Computed values

Calculations on tetragonal CoPtPdNi(110) (space group P4mm) (5.6 Å thick film) with GGA-PBE (remark: doubtful: it includes the strain energy of another functional's geometry) yield a surface energy of 2.17 J m⁻².
With r2SCAN+rVV10, we obtain for the (110) surface of HfTiGe2Si2 (space group F222) (8.6 Å film) a surface energy of 2.18 J m⁻².
Calculations on tetragonal TiCuAl$_{4}$(100) (space group P4/nmm) (8.1 Å thick film) with LDA (remark: doubtful: it includes the strain energy of another functional's geometry) yield a surface energy of 0.73 J m⁻².
With PBEsol+D3, we obtain for a (11-20) slab of trigonal Mg$_{3}$P$_{2}$ (trimagnesium diphosphide) (space group P-3m1) (12.4 Å thick film) (remark: doubtful: it includes the strain energy of another functional's geometry) a surface energy of 1.24 J m⁻².
With MS2, we obtain for orthorhombic perovskite scandium orthoaluminate(001) (9.9 Å thick film) (remark: doubtful: it includes the strain energy of another functional's geometry) a surface energy of 1.94 J m⁻².
Calculations on the (100) surface of TaRe (space group Cmmm) (11.0 Å film) with LDA yield a surface energy of 3.87 J m⁻².
With PET-OMAD-S (machine-learned potential), we obtain for trigonal In$_{2}$NP(11-20) (space group P3m1) (3.9 Å thick film) a surface energy of 0.47 J m⁻².
With EAM (force field), we obtain for tetragonal PtPd(110) (space group I4$_{1}$/amd) (7.0 Å thick film) a surface energy of 2.20 J m⁻².